First-principles data

formula, space group, functional, theoretical density [g cm⁻³], mean NN distance [Å], lattice parameter a [Å], lattice parameter c [Å], average nearest-neighbor distance at the 3-coordinate Au site [Å]
AuLaSb, No. 156, DFT (r2SCAN), 9.289, 2.881, 4.597, 4.471, 2.733